Calculated properties

- Ba2NiO3F in P4/nmm: PET-OMat-S (machine-learned potential) volume 16.2 Å³/atom